DFT results

KNaFeF4 (potassium sodium iron fluoride) in No. 107, under uniaxial strain of -2% in the [001] direction / DFT-PBEsol / lattice constant a: 4.156 Å / lattice constant c: 11.85 Å / density: 3.146 g/cm³ / mean distance to the nearest neighbour: 2.098 Å / shortest distance from K to its first shell of neighbours: 2.392 Å / longest distance from K to its first shell of neighbours: 2.961 Å
RbK2MnO3 (rubidium potassium manganese oxide) in No. 12 / PBE+U / lattice constant a: 7.228 Å / lattice constant b: 11.18 Å / lattice constant c: 6.921 Å / β of the conventional cell: 101.5 °
LuY2Ni3Sb3 in P3m1, +1% uniaxial strain along [11-20] / DFT-PBE / lattice constant a: 4.481 Å / lattice constant c: 10.93 Å / density: 7.764 g/cm³ / mean distance to the nearest neighbour: 2.714 Å / shortest distance from Sb to its first shell of neighbours: 2.670 Å / longest distance from Sb to its first shell of neighbours: 2.769 Å
Ba2RuVO6 in P4/mmm / DFT-PBE / lattice constant a: 4.039 Å / lattice constant c: 7.887 Å / density: 6.746 g/cm³ / mean distance to the nearest neighbour: 2.136 Å / shortest distance from V to its first shell of neighbours: 1.876 Å / longest distance from V to its first shell of neighbours: 2.019 Å